Simulation summary

calcium chloride in Fm-3m, #225, on the lattice of SrCl2 by PBE+D3(BJ) -> calculated smallest direct gap 4.886 eV [experiment: unstrained CaCl2 (Pnnm): band gap = 10.5 eV (single crystal, XPS and quantum yield)]